wurtzite GaN (P63mc), Ca on Ga's site next to Sn on Ga's site, charge +1, spin 1/2, about C1 symmetry, nucleus: Ga with 4 N at 1.92 to 1.96 Å, 1.96 Å from the atom with the most spin / r2SCAN on HSE06 geometries (remark: the isotropic part lacks core polarization; in a test radical the isotropic part was over 25% off the all-electron value) / isotropic ⁶⁹Ga hyperfine coupling a -89.7 MHz / axial ⁶⁹Ga hyperfine coupling b (A∥ = a + 2b) 2.14 MHz
La at the coincidence interface between Cu(111) and bcc Ta(110), Γ = 1/0.78 atoms/nm², 14:10 interface supercell, twisted by 10.2°, Ta lattice strained 3.1% and -2.7% / r2SCAN meta-GGA (remark: not checked against measurements; an idealized interface, with no sites tried inside the Ta; the conductor would break within itself first) / free-surface segregation energy from a substitutional site in bulk Cu (negative if bound) (solute on the Ta fracture surface) -3.02 eV
zircon-type hafnium(IV) silicate, (P$_\text{Si}$ + V$_\text{O}$) complex, charge 0, spin 1/2, about Cs symmetry, nucleus: O with 1 P at 1.64 Å and 2 Hf at 2.14 to 2.24 Å, 4.3 Å from the atom with the most spin, mean of 2 alike / DD-PBE0 on HSE06 geometries (remark: this charge is never the stable one) / isotropic ¹⁷O hyperfine coupling a -36.3 MHz / axial ¹⁷O hyperfine coupling b (A∥ = a + 2b) -4.73 MHz / quadrupole coupling eQVzz/h of ¹⁷O -4.78 MHz / net spin on the atom (in its Voronoi cell) 0.030 electrons
In-Ga-O in the amorphous phase (In:Ga at. ratio 1:2), O atom (bonded to 3 Ga at 1.86 to 1.96 Å), non-defective cell, melt-quench realization 8 / r2SCAN meta-GGA (remark: such values missed their lab check; a learned potential made the glass) / quadrupole coupling C_Q of ¹⁷O 4.00 MHz / field-gradient asymmetry η 0.39
monoclinic ZrO2 (P21/c), Ti on Zr's site next to a vacancy of O, charge 0, spin 1, on the O site with 3 Zr at a mean 2.09 Å, about C1 symmetry / HSE06 hybrid DFT / net spin on all the O atoms 0.35 electrons / net spin on all the Ti atoms 1.25 electrons / net spin on all the Zr atoms 0.40 electrons
CH$_2$CHCH$_2$ adsorbed on Si-terminated MnP-structured RhSi(011) (b < a < c) precovered with 15.2 Si nm⁻², in-plane cell area 1.58 nm² / r2SCAN+rVV10//rev-vdW-DF2 (remark: the same calculation in rev-vdW-DF2 missed its lab check on clean surfaces) / formation energy (against CH4(g) and H2(g)) 2.07 eV / change in adsorption energy from the clean surface (positive if weaker) -0.31 eV
IrAl (Pm-3m), randomly placed Mg atoms on Al sites, 25.0 per 100 lattice sites, or 50% of the Al sites / GGA-PBEsol / typical distance from Al to the nearest Al 3.04 Å / typical distance from Al to the nearest Mg 3.01 Å / typical distance from Al to the nearest Ir 2.56 Å / typical distance from Mg to the nearest Mg 2.99 Å / typical distance from Mg to the nearest Ir 2.62 Å / typical distance from Ir to the nearest Ir 2.94 Å
hydrogen interstitial (H_i) in amorphous In-Zn oxide with In:Zn = 5:1, mean over samples, E$_F$ = E$_c$, versus ½H$_2$ / DD-PBE0 (remark: a learned potential made the glass; the activation energy is too high, to judge by measurements; some of HISS's saddles weren't converged) / lowest formation energy plus long-range migration barrier (charge +1) -0.10 eV
H/Ge(111) at a coverage of one H on every top-layer Ge atom, etch step (*Ge)SiBr3 + HF(g) → *GeH + SiBr3F(g) (HF breaking the last Si-Ge back bond), simulation cell of 1.25 nm² / HSE06-D3(BJ)//r2SCAN+rVV10 with a ωB97M-V cluster correction (remark: not checked against measurements) / adsorption energy before reaction (negative if bound) -0.19 eV / reaction energy (from the separated reactants to the separated products) -0.54 eV / reaction energy (from the separated reactants to the adsorbed products, before desorption) -0.92 eV / desorption energy of the gaseous product 0.38 eV
OsAl (Pm$\bar{3}$m), Fe diffusion by exchange with a vacancy, on the Al sublattice, in a pair with one Al vacancy / r2SCAN meta-GGA (remark: not checked against measurements; activation energies built on it missed their lab check) / migration barrier (in all three dimensions) 4.81 eV / top of the highest hop in which the guest moves (above the lowest guest-vacancy pair) 4.81 eV
2H-WSe2 (P63/mmc), N on Se's site next to Re on W's site, 2H polytype, at the measured lattice, charge 0, Cs symmetry, local vibrational mode: the highest of 4 / r2SCAN meta-GGA / harmonic wavenumber 574 cm-1 / harmonic wavenumber (¹⁵N in place of ¹⁴N at the defect's N) 555 cm-1
aluminium nitride (P6$_3$mc), (10$\bar{1}$0) cleavage through a layer of substitutional Fe on Al sites, wurtzite, 1.62 Fe atoms/nm² (1 per 4 primitive surface cells), charge-neutral supercell, cleavage across an interlayer spacing of 1.79 Å, both faces terminated by Al and N, Fe in the bulk before cleavage / r2SCAN meta-GGA / Bader charge of Fe 1.51 e / shortest Fe-N distance 1.956 Å / magnetic moment of Fe 3.88 μB / expansion normal to the sheet 0.02 Å
Zr on the Hf sublattice at the 180° domain boundary on (010) in polar orthorhombic Hf$_{0.5}$Zr$_{0.5}$O$_2$ (Pca2_1, No. 29), tetragonal pattern preserved, polar layers aligned, layered cation order alternating along c, ε = -1% biaxial ⊥ polar axis, q = 0, site (0, 0, 0) in the non-polar parent cell, 53 Å² of wall per defect / LDA on r2SCAN+rVV10 geometries (remark: not checked against measurements) / binding energy to the wall (positive if they attract) 0.030 eV / size of its energy difference between the two domains 0.000 eV
a single Ti adatom on W(110) under 1.5% of biaxial tension / transition-state theory on PBEsol with r2SCAN+rVV10's prefactor (remark: not checked against measurements) / rate per path of hopping in the easiest direction (25 °C) 16000 s⁻¹ / rate per path of hopping in the easiest direction (100 °C) 720000 s⁻¹ / rate per path of hopping in the easiest direction (250 °C) 5.7e+07 s⁻¹ / rate per path of hopping in the easiest direction (400 °C) 6.4e+08 s⁻¹
4H-carborundum (P6$_3$mc), (P$_\text{Si}$ + C$_\text{i}$) complex, lowest-energy configuration for each charge state / HSE06 hybrid DFT (remark: the spin is unsure; it may have changed its form; not checked against measurements) / change in formation energy at -2% biaxial strain in the (001) plane (charge +1, Fermi level at the valence band top) 421 meV
In-Ga-Zn oxide (amorphous, 1:3:2 metal atomic ratio), O atom (neighbours Ga at 1.87 Å (which has 4 O), Ga at 1.88 Å (4 O), In at 2.16 Å (5 O); 2.72 Å from the defect) at an O vacancy (charge +2; the missing O was bonded to 2 In and 1 Ga; nearest metals In at 2.2 Å, Ga at 2.8 Å, In at 3.0 Å, Zn at 3.2 Å and Ga at 3.3 Å), 1 eV smearing, energy calibration from the experimental ZnO peak position / r2SCAN with a full core hole (remark: not checked against measurements; a learned potential made the glass) / peak cross-section of the O K-edge absorption (1st of 3 peaks) 1.26 Mb / peak cross-section of the O K-edge absorption (2nd of 3 peaks) 0.82 Mb / peak cross-section of the O K-edge absorption (3rd of 3 peaks) 0.50 Mb